[r²SCAN+U] Ba₃VO₈P [R3m, No. 160]: theoretical smallest valence-to-conduction band separation at the same k-point = 4.30 eV
[r²SCAN+rVV10] Rh2SbTe6 [R-3]: theoretical energy band gap = 0.00 eV